First-principles data

Within DFT-r2SCAN, Hf9BiSi5 (Amm2) (middle pair) is found to have a cell length a of 11.12 Å, a unit-cell parameter b of 10.03 Å, a lattice constant c of 10.14 Å and a minimum distance between the two bismuth atoms of 3.625 Å.
Within DFT-r2SCAN, In substituting for Ge in Ta2GeO6 (Cc) (1 in 4) is found to have a cell length a of 16.94 Å, a unit-cell parameter b of 4.860 Å, a lattice constant c of 5.552 Å, a ⟨d⟩ from the doped site to its 3 NNs of 2.242 Å and a volumetric strain based on volume per atom of 0.402 %.